{"formula": "As2Se3", "sg": "C2/m", "case": "Nb on the As site, on the 4i site with 6 Se neighbours at a mean 2.68 Å, with the pure elements as reservoirs", "xc": "HSE06", "remark": "a hybrid suits this metal reservoir poorly; not checked against measurements", "formation energy (charge -2, Fermi level at VBM) [eV]": -0.09}
{"formula": "RuO2", "sg": "P42/mnm", "case": "He trapped at a vacancy of Ru", "xc": "RPBE on rescaled r²SCAN geometries", "remark": "not checked against measurements; run without spin, though r2SCAN would give the crystal moments", "common logarithm of the vacancy content per matrix atom that puts half of the He in He–vacancy complexes at 100 °C": -21.9, "common logarithm of the vacancy content per matrix atom that puts half of the He in He–vacancy complexes at 400 °C": -12.3, "common logarithm of the vacancy content per matrix atom that puts half of the He in He–vacancy complexes at 800 °C": -7.9}
{"formula": "monoclinic HfO2", "sg": "P21/c", "case": "Ca on Hf's site next to F on O's site, charge 0, spin 1/2, on the O site with 3 Hf at a mean 2.08 Å, about C1 symmetry, nucleus: Hf with 7 O at 1.98 to 2.30 Å, 2.12 Å from the atom with the most spin", "xc": "PBEsol on HSE06 geometries", "remark": "this charge is never the stable one; the isotropic part lacks core polarization", "¹⁷⁷Hf Fermi contact hyperfine interaction [MHz]": -14.7, "¹⁷⁷Hf anisotropic hyperfine parameter b (A∥ = a + 2b) [MHz]": 2.41}
{"formula": "monoclinic Ga2O3", "case": "pair made of In on the Ga site and a vacancy on the Ga sublattice, charge -2, spin 1/2, on the Ga site with 4 O at a mean 1.84 Å and the Ga site with 6 O at a mean 2.00 Å, about Cs symmetry, nucleus: O with 2 Ga at 1.97 to 1.98 Å, with the most spin", "xc": "r²SCAN on HSE06 geometries", "remark": "in a test radical the isotropic part was over 25% off the all-electron value", "isotropic ¹⁷O hyperfine constant A_iso [MHz]": -101, "axial component of the ¹⁷O hyperfine tensor, (A∥ − A_iso)/2 [MHz]": -130}
{"formula": "hydroxyl-terminated α-Al2O3(0001) at a bridging OH coverage of 15.3 nm⁻²", "case": "surface O atom (bonded to 2 Al, and to Al of the adsorbate; accepting an H bond from O; level with the adsorbate-free surface's top heavy atom) beside the adsorbed product of the step O-AlMe(OiPr)* + H2O2 → O-Al(OMe)(OiPr)* + H2O (earlier: AlMe2(OiPr) monomer binds at O-H and loses Me as CH4), coverage 0.73 per nm²", "xc": "r²SCAN+rVV10", "remark": "the product may have lower forms", "min. O-Al bond distance [angstrom]": 1.80, "longest O-Al bond distance [angstrom]": 1.90, "O(surface)-Al(adsorbate) bond distance [angstrom]": 1.77, "H···A distance as acceptor A in O–H···A [angstrom]": 2.21}
{"formula": "polar orthorhombic (Pca21) HfO2 with Gd on 12.5% of the cation sites and compensating vacancies on 3.12% of the O sites", "case": "clamped to the polar phase's (111) plane at 0% biaxial strain, in its own lowest orientation, one quasi-random Hf28Gd4O62 cell", "xc": "PBEsol", "remark": "not checked against measurements", "total energy relative to the ferroelectric orthorhombic (Pca2_1) film [meV per formula unit]": 0.0}
{"formula": "wurtzite-structure GaN containing 8.33 at.% magnesium and 8.33 at.% zirconium relative to total cations", "case": "(0001) film at -2% biaxial strain, one quasi-random Ga40Mg4Zr4N48 cell, uniform polarization reversal through the layered hexagonal structure", "xc": "r2SCAN", "remark": "the same calculation in r2SCAN+rVV10 missed its lab check; real films switch at far lower fields", "theoretical intrinsic coercivity from the steepest slope of the polarization-reversal path, forward [MV/cm]": 42.0, "ideal coercive field from the steepest point of the switching energy profile, backward [MV/cm]": 41.7}
{"formula": "amorphous In-Zn-O with In:Zn = 1:2", "case": "O atom (bonded to 1 In and 3 Zn at 1.94 to 2.16 Å), defect-free, quenched sample 3", "xc": "HSE06 on r²SCAN geometries", "remark": "such values missed their lab check; a learned potential made the glass", "¹⁷O quadrupolar coupling constant C_Q [MHz]": -1.25}
{"formula": "4H polytype of SiC (P6₃mc) with cadmium substituted for 6.25% of its carbon atoms (3.0×10²¹ dopants per cm³)", "case": "periodic array of neutral dopants, site beside 4 Si (hexagonal), at the undoped r2SCAN lattice, site symmetry 3m, no spin-orbit coupling", "xc": "LAK on r²SCAN geometries", "remark": "not checked against measurements; the structure may be peculiar to so small a cell; another form is close in energy, and other methods may prefer it", "calculated centre of gravity of the lowest impurity band in the gap above the valence-band edge [eV]": 0.84, "calculated lower band edge of the lowest impurity band inside the band gap above the valence-band top [eV]": 0.35, "calculated E_top − E_VBM of the lowest in-gap impurity band [eV]": 1.13, "filling of the first impurity band in the gap [%]": 100, "Cd site-projected fraction of the lowest impurity band in the gap [%]": 21, "share on Cd's neighbours of the lowest impurity band in the gap [%]": 30}
{"formula": "α-cristobalite SiO2(101) with 4.9 single silanols per nm²", "case": "loss peak (mostly the O-H stretch of weakly hydrogen-bonded OH bonded to Si; the higher in wavenumber of 2 such) in the infrared difference spectrum (after less before, reacting groups only, field normal to the surface, 20 cm-1 line width) of the step O-H* + HfCp(NMe2)3 → O-Hf(C5H5)(NMe2)2* + HNMe2, 1.6 nm² cell", "xc": "r²SCAN+rVV10", "remark": "such values missed their lab check in r2SCAN+rVV10; the product may have lower forms", "ω_harm [1/cm]": 3773}
{"formula": "Al2SbAs", "sg": "P-4m2", "case": "P on the Al site, an ordered alloy", "xc": "r²SCAN+rVV10", "Q_Bader(P), q = +2 [e]": -0.33, "Q_Bader(P), q = +1 [e]": -0.25, "Q_Bader(P), q = 0 [e]": -0.19}
{"formula": "SiH(SiH3)F-H + CH3COOOH reaction (Si-H oxidation in water, cluster model of Si)", "case": "3 further explicit waters, etchant at 1 mol/L, multistep oxidation", "xc": "B3LYP-D4/C-PCM", "remark": "this method missed its lab check", "ΔG(lower → upper point) at T = 25 °C using the barrier-determining pair from ωB97M-V [kJ mol⁻¹]": 71.1}